Computed values

| Formula | Symmetry | System | Method | Result |
|---|---|---|---|---|
| ZrTa3C4 | C2/m | +1.6% strain along [100], no Poisson relaxation | vdW-DF-cx | electronic density of states near the Fermi level (within about 0.2 eV) 0.303 states/eV per atom |
| Ge3SnC4 | Pm | - | GFN1-xTB (tight binding) | electronic density of states near the Fermi level (within about 0.2 eV) 0.279 states/eV per atom |
| Rh2Pd3Pt3 | C222 | - | OFR2 | electronic density of states near the Fermi level (within about 0.2 eV) 1.919 states/eV per atom |
| KSnTe2 | I4/mcm | - | optB86b-vdW | electronic density of states near the Fermi level (within about 0.2 eV) 0.319 states/eV per atom |
| Ta2Se | P4/nmm | -3% biaxial strain in the (001) plane | rVV10 | electronic density of states near the Fermi level (within about 0.2 eV) 0.761 states/eV per atom; elastic strain energy 32.32 meV atom⁻¹; average in-plane normal stress (+ tensile, − compressive) -8.662 GPa |
| MoIr3Pt4 | I4/mmm | on the lattice of MoCo3Pt4 | PBEsol | electronic density of states near the Fermi level (within about 0.2 eV) 1.025 states/eV per atom |
| ZrIr8 | I4/mmm | - | PBEsol | electronic density of states near the Fermi level (within about 0.2 eV) 1.096 states/eV per atom |
| In3Te2 | R-3m | at p = 2 GPa | LDA | electronic density of states near the Fermi level (within about 0.2 eV) 0.334 states/eV per atom |